Simulation summary

Pb2HfNbO6 (P4/mmm), -3% uniaxial strain along [100], other dimensions held by SevenNet-0 (machine-learned potential) → strain-induced change in total energy 12.83 meV atom⁻¹, uniaxial stress (tension positive) -10.20 GPa
O2 Si1 (P6_222), under biaxial strain of -1% in the (0001) plane by PBE → average electron effective mass 0.52 m₀ [observed: O2 Si1 (amorphous): electron mass 0.5 m_e (film, tunnelling effective mass, thermally grown thin oxide, Fowler-Nordheim tunnelling)]
LuPO4 (I41/amd), on the lattice of LuVO4 by r2SCAN+rVV10 → average electron effective mass 0.45 m₀
Ta3NbO10 (Amm2), -3.6% biaxial strain in the (001) plane by PBEsol → maximum first-shell bond length around oxygen 1.967 angstrom, perpendicular strain ε⊥ along the (001) normal 2.589 %
CuIn2 (Fm-3m), on the lattice of AuIn2 by LDA → density of electronic states g(E) within roughly 0.2 eV on either side of the Fermi level 0.369 states/eV per atom, Fermi-surface average of vF 12.23 10⁵ m/s
Co-Nb-Al compound CoNbAl6 (C2/m) by LDA → density of electronic states g(E) within roughly 0.2 eV on either side of the Fermi level 0.437 states/eV per atom
Ta-Ru compound TaRu2 (Fd-3m) by LDA → density of electronic states g(E) within roughly 0.2 eV on either side of the Fermi level 1.168 states/eV per atom
NiRh2O4 (Fd-3m) by r2SCAN (remark: not the ground state) → mean atomic volume 11 Å^3/atom